| Crystal | System | Theory | Remark | Result |
|---|---|---|---|---|
| β-Ga<sub>2</sub>O<sub>3</sub>(010), hydroxylated, terminal OH 5.8 nm⁻², bridging OH 5.8 nm⁻² | reaction O-H* + O-GaCl2* → (O)2GaCl* + HCl (later ligand exchange; following O-H* + GaCl3 → O-GaCl2* + HCl; the grafted Ga is bonded to one O and two OH of the surface), periodic surface cell, 1.37 nm² | RPBE//r²SCAN+rVV10 | not checked against measurements | energy change of reaction, final state = separated products 0.99 eV; overall reaction energy to separated products, best site found 0.97 eV; reaction energy to the adsorbed products, before desorption 1.10 eV; desorption energy of the volatile product -0.11 eV |
| baddeleyite-type hafnia | S-S pair (S<sub>O</sub>–S<sub>O</sub>), charge -1, spin 1/2, on the O site with 3 Hf at a mean 2.08 Å and the O site with 3 Hf at a mean 2.08 Å, about C1 symmetry, nucleus: O with 3 Hf at 2.00 to 2.13 Å, 3.28 Å from the atom with the most spin | HSE06 hybrid DFT | - | principal component of A(¹⁷O) with the smallest absolute value -7.07 MHz; intermediate-magnitude principal value of the ¹⁷O hyperfine tensor -7.20 MHz; largest-magnitude principal value of the ¹⁷O hyperfine tensor -21.5 MHz; core correction A<sub>1c</sub> to the ¹⁷O Fermi-contact hyperfine coupling 3.22 MHz |
| amorphous multicomponent oxide with In, Ga and Zn cations in a mole ratio of 1:4:1 | Zn atom (bonded to 4 O at 1.94 to 2.03 Å), pristine structure from quench run 6 | r2SCAN meta-GGA | such values missed their lab check; a learned potential made the glass | ⁶⁷Zn C_Q -18.5 MHz; electric field gradient asymmetry parameter 0.47 |
| product adduct in the gas-phase ligand-exchange reaction of PtF<sub>6</sub> with BCl<sub>3</sub> to give PtClF<sub>5</sub> and BCl<sub>2</sub>F | 2S+1 = 3 | r²SCAN-D4//ωB97X-D3(BJ) | not checked against measurements; strong spin-orbit coupling is left out | relative enthalpy at 298 K (vs. separated reactants) -193.0 kJ mol⁻¹ |
| cleavage of the Al–P bond by HCl in water for the Al(OH)<sub>2</sub>(H<sub>2</sub>O)-PH<sub>2</sub> cluster model of AlP | 1 M pre-complexed etchant, +3 explicit H2O, new metal-ligand bond forms first | DLPNO-CCSD(T)/CBS//B3LYP-D4 plus ωB97M-V/SMD solvation | this method missed its lab check; includes the metal's uptake of water; the metal may hold too few waters | Gibbs free energy of the reactant complex relative to the separated reactants at 25 °C -29.5 kJ mol⁻¹; Gibbs free energy of the first transition state (Al-Cl bond formation) relative to the separated reactants at 25 °C -6.1 kJ mol⁻¹; ΔG of the first intermediate (bond unbroken, new non-aqua ligand on the metal) vs. separated reactants at 25 °C -35.0 kJ mol⁻¹; G(TS2) − G(separated reactants) for H transfer at 25 °C 13.0 kJ mol⁻¹; relative Gibbs energy ΔG of INT2 (bond uncleaved, incoming non-water group bound to the metal, 25 °C, separated reactants as zero) -74.4 kJ mol⁻¹; Gibbs free energy of the product complex relative to the separated reactants at 25 °C -105.5 kJ mol⁻¹ |
| gas-phase reaction [Cd(OMe)2]2 → 2 Cd(OMe)2 | - | a collision-limit estimate on CCSD(T)//PBE0-D3(BJ) | not checked against measurements | upper limit of log10 k∞ (k∞ in s⁻¹) at 200 °C 1.2 |
| adsorbate-free Mo (110) facet | C atom (in CO; bonded to O, and to 3 Mo of the surface) of the adsorbed product of the step CCTBA → CO* + C11H10Co2O5* (CCTBA dissociates at its Co-C bond), surface concentration Γ = 0.89 nm⁻² | r²SCAN ΔSCF on r²SCAN+rVV10 geometries | not checked against measurements; the product may have lower forms | core-level C 1s binding-energy shift (relative to C bonded to O and Co in gaseous CCTBA, a mean over 6 such atoms, after adding the adsorbate-free surface's work function) -4.09 eV; initial-state part of the C 1s shift (relative to C bonded to O and Co in gaseous CCTBA, a mean over 6 such atoms, after adding the adsorbate-free surface's work function) -0.68 eV; final-state (screening) part of the C 1s shift (relative to C bonded to O and Co in gaseous CCTBA, a mean over 6 such atoms, after adding the adsorbate-free surface's work function) -3.41 eV |
| La<sub>2</sub>Hf<sub>2</sub>O<sub>7</sub> in the amorphous state | reaction Hf-O + NH3 → Hf-NH2 + H-O of one molecule with one Hf-O bond, at one 2.03 Å bond between the attacked Hf (bonded to 6 O) and the leaving O (bonded to 1 Hf and 3 La, at 87°, 95° and 96° to the bond), selected for its low transition state | PBE0-D3(BJ) on r²SCAN+rVV10 geometries | a learned potential made the glass; the attacked bond doesn't fully break; a higher saddle may lie on the way | calculated transition-state band gap at Γ 6.05 eV |